r2SCAN meta-GGA run on Ca₂CuSr (P4mm, No. 99) finished: bulk resistivity at room temperature = 21.2 μΩ·cm
rev-vdW-DF2 run on LaPd₂Sc (P4/mmm, No. 123) (remark: doubtful: it includes the strain energy of another functional's geometry) finished: formation enthalpy = -0.81 eV/atom
r2SCAN meta-GGA run on GeRu₂SiY (I4mm, No. 107), +3% (001) biaxial strain (remark: doubtful: the average over energy may be far from the value at the Fermi level itself, and can even change the other way) finished: near-Fermi-level density of states (DOS, window half-width ≈ 0.2 eV) = 0.427 states/eV per atom
r2SCAN meta-GGA run on Bi2Rh (C2/m) finished: a = 4.748 Å, cell length b = 4.746 Å, cell length c = 7.046 Å, ρ = 11.56 g cm⁻³, average distance from each atom to its closest neighbor = 2.894 Å, mean Rh–neighbor distance (8 nearest neighbors) = 2.895 Å; vs experimental value: Bi2Rh (arsenopyrite, P21/c): density 11.86 g/cm³ (298 K)
HSE06+D3 run on As₂Br₂Hg₃ (P1̄, No. 2) finished: V/N = 31.1 Å³/atom
r²SCAN+rVV10 run on Ge2RuNbO6 (R3) finished: near-Fermi-level density of states (DOS, window half-width ≈ 0.2 eV) = 0.364 states/eV per atom, spin polarisation of the electronic states near the Fermi level = -70.80 %, largest single-site spin moment (m_max) = 0.556 μ_B
HSE06 hybrid DFT run on C₂MoN₂Nb₃ (P4/mmm, No. 123) finished: near-Fermi-level density of states (DOS, window half-width ≈ 0.2 eV) = 0.424 states/eV per atom
HSE06 hybrid DFT run on CdMgSSe₄Zn₃ (Cm, No. 8) finished: formation enthalpy = -0.96 eV/atom